Calculated properties

rev-vdW-DF2 gives Al(CH3)3 adsorbed on Mo(110) precovered with 5.3 I per nm² (1.12 nm² cell) a Bader charge on the adsorbate (net) of -0.05 e, a work function shift upon adsorption of 0.32 eV and a harmonic ν$_{max}$ of the adsorbate of 2999 cm⁻¹.